Calculated properties

| compound | case | functional | result |
|---|---|---|---|
| H + I system (two neutral atoms in free space) | lowest electronic state located, positive if the negative end points away from I | scalar-relativistic r2SCAN | dipole moment at a separation of 1.2 Å -0.54 D; dipole moment at a separation of 1.3 Å -0.50 D |
| an isolated pair of neutral Cl and Hg atoms | lowest electronic state found, positive if the Hg end is positive | scalar-relativistic r2SCAN | dipole moment at a separation of 1.3 Å -0.21 D; dipole moment at a separation of 1.4 Å -0.25 D; dipole moment at a separation of 1.5 Å -0.19 D; dipole moment at a separation of 1.6 Å -0.04 D; dipole moment at a separation of 1.8 Å 0.49 D; dipole moment at a separation of 2 Å 1.21 D |